According to r2SCAN, $\mathrm{V_{Ni}}^{×}$ in NiSi$_{2}$ (Fm$\bar{3}$m) (Δμ_Ni = 0 relative to the pure element) (remark: not checked against measurements) has a formation energy E$_{f}$ of 2.50 eV.